Calculated properties

At the rev-vdW-DF2 level, NH2 adsorbed on the bare (111) facet of Pt (associative (non-dissociative) adsorption at 0.94 nm⁻²) shows a length of the shortest adsorbate-to-surface N-Pt bond of 2.07 angstrom.